Calculated properties

| Compound | Space group | Case | Functional | Computed E_g (direct) [eV] |
|---|---|---|---|---|
| GeSi2N4 | Pm | +1% uniaxial strain parallel to [010] | optB88-vdW | 4.002 |
| AlBN2 | P3m1 | - | LAK | 5.928 |